Simulation summary

La4MoSeS2Te8 (Cm) / optB88-vdW (remark: doubtful: it includes the strain energy of another functional's geometry) / enthalpy of mixing ΔH_mix from the Amm2 end members La2SeSTe4 and La2MoSTe4: 10.96 meV/atom